Calculated properties

[HSE06 + SOC] AgBiTe2 in R-3m: mean electron mass = 0.18 m_e
[r2SCAN] scandium(III) phosphate in Cmcm: electron mass (along c) = 1.0 m_e, electron mass (along a) = 1.5 m_e, electron mass (along b) = 2.5 m_e
[r2SCAN] Ca2SiF8 in C2/m: bulk modulus = 78 GPa
[r2SCAN] InPd3Sn4Sr2 in P-4m2: nearest neighbours (Pd–Sn) = 2.65 Å, nearest neighbours (In–Sn) = 2.84 Å, nearest neighbours (Sr–Sn) = 3.48 Å